Simulation summary

Task: estimate the rigid-ion Morse (force field) result for hexagonal Mg₂Sc₂O₅ (magnesium scandium oxide) (P6₃/mmc) (under uniaxial strain of -4.5% in the [11̄00] direction).
Answer: volume per atom 12.4 Å3/atom

Task: estimate the r²SCAN result for monoclinic Cu₂Ga₂STe₃ (Pc) (P1 ordering, 42% unlike pairs).
Answer: directional harmonic mean hole mass ⟨1/mh*⟩⁻¹ 0.210 mₑ and relative energy vs. C2 ordering 9.310 meV per atom

Task: estimate the r²SCAN+rVV10 result for hexagonal Y₃PdNiCuSi₃ (P6̄) (biaxial ε∥ = +1.2%, (0001) plane).
Answer: volume per atom 17.7 Å3/atom

Task: estimate the WC result for tetragonal W₂MnRu₃ intermetallic (P4/mmm) (remark: not the ground state).
Answer: volume per atom 13.8 Å3/atom